## GaHf₄Si (P4/mcc)
r2SCAN meta-GGA results
shear modulus: 92.4 GPa
Young's modulus: 226 GPa
Poisson ratio: 0.22
density: 11.8 g/cm³
hydrostatic bulk modulus: 136 GPa
universal anisotropy index: 0.13

## Er4Os7Ge6 (Im-3m)
r2SCAN meta-GGA results
permittivity at 633 nm (ε1): 3.1
permittivity at 633 nm (ε2): 15

## As₂CrO₂Y₂Zn (P4̄m2)
r2SCAN meta-GGA results
remark: metallic, and in good metals electrons carry most of the heat
bulk over shear modulus: 2.07
longitudinal sound speed: 4.94 km/s
transverse sound speed: 2.68 km/s
mean sound speed: 2.99 km/s
Debye temperature: 344 K
minimum lattice thermal conductivity: 0.86 W/(m K)

## Ba2InAlO5 (P63/mmc)
r2SCAN meta-GGA results
mean Bader charge (Ba): 1.57 e
mean Bader charge (In): 1.97 e
mean Bader charge (Al): 2.55 e
mean Bader charge (O): -1.53 e